Calculated properties

crystal & space group & case & measured & method & remark & result \\
\hline
Cu$_2$Co & Fm$\bar{3}$m & (111) surface, 16.0 Å film & - & GGA-PBE & doubtful: the cells may differ in a second way, such as a distortion that only some of them made, so their differences needn't come from the stated change & N(E) within ~0.2 eV of E$_F$ 1.397 states/eV per atom; spin polarisation of the electronic states near the Fermi level -77.03 %; largest local magnetic moment (spin contribution) 1.862 μB \\
WMoO$_4$Cl$_4$ & Pm & - & - & LDA & doubtful: it includes the strain energy of another functional's geometry & ΔE$_f$ -1.81 eV per atom \\
Cs4RbF5 & C2/m & - & - & PET-MAD-S 1.6 (machine-learned potential) & without LO-TO splitting & highest phonon wavenumber at q = 0 (without LO–TO splitting) 212 cm-1 \\
Ru$_2$PAs & Pmn2$_1$ & (100) surface, 4.8 Å film & - & GGA-PBEsol & - & mean nearest-neighbour distance 2.326 Å; film thickness measured between the outermost atomic centers 3.558 Å; shortest interatomic distance d$_{min}$ 2.264 Å \\
Cd3ZnO4 & C2/m & (010) surface, 4.9 Å film & - & GGA-PBE & - & surface formation energy 0.94 J m-2 \\
V$_2$TiHfO$_8$ & P1 & - & - & r²SCAN & - & ΔE$_f$ -3.11 eV per atom \\
Ge5Si & P3m1 & Ga substituting for Ge (site 7 of 10), 2.5% Ga & - & HSE & doubtful & total magnetic moment per cell 0.000 μB; largest local magnetic moment (spin contribution) 0.000 μB \\
anatase (titanium dioxide) & - & (110) surface, 6.7 Å film & TiO2 (anatase, I41/amd): ionisation energy = 7.3 eV (valence band maximum relative to vacuum) & LDA+U & - & valence band maximum below the vacuum level 6.65 eV \\
GeSi$_3$ & C2/m & - & - & r²SCAN & - & avg. distance from Ge to its 4 NNs 2.410 Å \\
yttrium monoselenide & I4/mmm & Cl$_{\mathrm{Se}}$ center, under -2.4% of biaxial strain in the (001) plane, 1 in 16 & - & PET-OMat-S (machine-learned potential) & - & substitution energy 0.92 eV \\
Pb$_3$GeSn$_2$ & Imm2 & - & - & GGA-PBEsol & - & ΔE$_f$ 0.23 eV per atom \\
β-silicon carbide & - & - & band gap = 2.2 eV (β (cubic, diamond-type)) & HSE & - & theoretical maximum gap around the Fermi energy 2.251 eV; theoretical occupied-unoccupied gap 2.251 eV \\
Al3NO3 & R-3m & C substituting for N, 1 in 4 & - & GGA-PBEsol & - & largest local magnetic moment (spin contribution) 0.360 μB \\
Bi$_4$Sb$_2$Te$_9$ & - & 2D form & - & HSE & - & theoretical maximum gap around the Fermi energy 1.191 eV; theoretical occupied-unoccupied gap 1.191 eV \\
AlGaPSb & P3m1 & (11$\bar{2}$0) surface, 4.1 Å film & - & HSE & - & theoretical direct band gap 2.415 eV \\
Co$_2$Fe$_3$ & Fmmm & (010) surface, 7.9 Å film & - & r²SCAN & - & net magnetic moment μ 2.38 μB/atom \\